compound & case & method & remark & ΔE_seg,FS from substitutional bulk Ta, solute in as-cleaved position, negative if bound [eV] \\
\hline
Si solute atom in the [001]-tilt Σ5 (310) symmetric grain boundary of bcc Ta & 1 solute atom per 1.04 nm² & r2SCAN meta-GGA & not checked against measurements; the host has moments that may be an artifact; the cut leaves faces that lie above the crystal's plain ones & -1.83 \\